{"compound": "Y4SbPS2", "space_group": "P2/m", "system": "121Sb Mössbauer spectrum", "method": "r²SCAN", "Sb IS vs. InSb [mm/s]": 1.63, "Sb Mössbauer quadrupole coupling constant e²qQ [mm/s]": -0.74, "electric field gradient Vzz at Sb [×10²¹ V/m²]": 1.68, "asymmetry parameter of the electric field gradient at Sb": 0.43}
{"compound": "C30H24Cl2CuN4O2", "space_group": "P-1", "method": "r2SCAN+rVV10", "electron eff. mass (13° off the (100) normal) [m0]": 4.0, "me* at 6° from b [m0]": 10, "me* at 4° from the ab-plane normal [m0]": 39}